DFT results

Within r²SCAN, Sr4Al2Ti2O11 (#139) is found to have a net magnetic moment μ of 0.00 μ_B/atom.

Within r2SCAN+rVV10, Rb2SmSc2SbO8 (#2) (remark: 4f moments left out) is found to have a net magnetic moment μ of 0.00 μ_B/atom.

TlReOCl4 (C2/m) was studied in r2SCAN+rVV10, where its net magnetic moment μ equals 0.00 μ_B/atom.

Li3TlCl6 (R3) was studied in r2SCANh, where its net magnetic moment μ equals 0.00 μ_B/atom.

Within r2SCAN+rVV10, RhTeCl (#10) (remark: the magnetic order is undecided) is found to have a net magnetic moment μ of 0.09 μ_B/atom.

PbBrF (#129) was studied in optB86b-vdW, where its net magnetic moment μ equals 0.00 μ_B/atom.

Within r²SCAN, SrY2Zn2Bi4 (#194) is found to have a net magnetic moment μ of 0.00 μ_B/atom.

Within r²SCAN, Cr3O8 (#14) is found to have a net magnetic moment μ of 0.00 μ_B/atom.

Within GGA-PBE, Y2ZrC2Cl2 (#166) is found to have a net magnetic moment μ of 0.00 μ_B/atom.

Si2BON3 (#190) was studied in r²SCAN, where its net magnetic moment μ equals 0.00 μ_B/atom.

Within r2SCAN+U, KFeO2 (#63) is found to have a net magnetic moment μ of 0.00 μ_B/atom.

Within r²SCAN, MgNi11 (#71) is found to have a net magnetic moment μ of 0.61 μ_B/atom.

Li2GdPb6 (#216) was studied in r²SCAN, where its net magnetic moment μ equals 0.00 μ_B/atom.

Within r²SCAN, Li4Mn4NiAs4 (#8) is found to have a net magnetic moment μ of 0.00 μ_B/atom.

Within r²SCAN, MnFeB (#127) is found to have a net magnetic moment μ of 1.70 μ_B/atom.

MnSc2CrO7 (#12) was studied in r²SCAN, where its net magnetic moment μ equals 0.45 μ_B/atom.